Calculated properties

S6 Sb3 Sc1 [No. 11] by HSE06+SOC -> undoped Seebeck coefficient along the best-conducting direction at 600 K -733 μV/K, intrinsic S at T = 600 K along the principal axis with the second-largest σ -56 μV/K, Seebeck coefficient α without doping (third most conductive axis, T = 600 K) 338 μV/K
O2 Sc2 Sn1 [No. 139] by r²SCAN -> T<sub>lum</sub> (film thickness 10 nm) 49 %
BaSrO2 [R-3m], K on Ba's site by r²SCAN with HSE06 band edges -> full width at half maximum of the emission band at 300 K for electron capture at charge 0 0.50 eV
CaIrInSn [C2/m] by r²SCAN -> V<sub>zz</sub>(Ir) -6.76 ×10²¹ V/m², Ir quadrupolar asymmetry parameter η<sub>Q</sub> 0.77
ZrPd5Au2 [Pbam] by r²SCAN -> abs(C<sub>Q</sub>) for Au 127 MHz, highest-frequency Au NQR line 64.0 MHz
Fe3 Pt1 [No. 139] by r²SCAN+SOC -> magneto-crystalline anisotropy energy density K<sub>MCA</sub> -0.20 MJ/m³, E<sub>MAE</sub> -0.022 meV per magnetic atom
Ge2 Hf1 O6 [No. 15], aluminum atom occupying a hafnium lattice site (Al<sub>Hf</sub>), at the defect's most favorable μ limit by r²SCAN with HSE06 band edges -> charge-state 0 formation energy (E<sub>F</sub> at the VB maximum) 2.32 eV, charge-state -1 formation energy (E<sub>F</sub> at the VB maximum) 3.86 eV
amorphous Sc<sub>0.8</sub>Ho<sub>0.2</sub>O<sub>1.09</sub>N<sub>0.27</sub> on 1L WSe<sub>2</sub> by r²SCAN (remark: a learned potential made the glass; this method failed its lab check) -> mass density of the insulator 4.913 g cm⁻³, ε<sub>inf</sub> (insulator) 4.816
Mn1 Ru1 Si2 [No. 51] by r²SCAN -> magnon bandwidth 189 meV, spin wave stiffness D 449 meV Å², exchange stiffness A 2.6 pJ/m
Na1 Nb1 Te2 [No. 194] by r²SCAN+rVV10 shifted to the HSE06 gap -> direct absorption edge (α = 10 μm⁻¹) 1.51 eV
Fe1 Ir1 Pt2 Rh4 [No. 10], 193Ir nuclear gamma resonance (NGR) spectrum by r²SCAN -> iridium quadrupole splitting Δ 1.16 mm/s, V<sub>zz</sub>(Ir) 7.50 ×10²¹ V/m², Ir quadrupolar asymmetry parameter η<sub>Q</sub> 0.11
Sc2 Zn3 Zr1 [No. 164] by r²SCAN (remark: The state that began with all its spins parallel has lost its moments, and lies 11 meV per spin above this order in r2SCAN, which is far less than parallel spins do in the model. So its spins don't follow the model, and none of these values can be relied on) -> Curie–Weiss θ -107 K
Ga1 In3 N4 [No. 8], vanadium atom occupying a gallium lattice site, in equilibrium with the host's decomposition products by r²SCAN with HSE06 band edges (remark: further charges may be stable; Its formation energy is below zero at every Fermi level, so either the crystal takes up this defect in bulk, or a competing phase that would limit it isn't listed) -> charge-state +2 formation energy (E<sub>F</sub> at the VB maximum) -2.10 eV, charge-state +1 formation energy (E<sub>F</sub> at the VB maximum) -1.11 eV, charge-state 0 formation energy (E<sub>F</sub> at the VB maximum) -0.11 eV
Au1 Ca1 Co1 P1 [No. 129] by r²SCAN -> V<sub>zz</sub>(P) 0.25 ×10²¹ V/m²
Mg1 Sr4 Zn2 [No. 166] by r²SCAN -> DOS(E<sub>F</sub>) 0.66 per eV per atom, bare Sommerfeld coefficient 10.85 mJ/(mol K²)
Cs2NiI4 [P4/mmm] by HSE -> calculated VBM–CBM gap 2.11 eV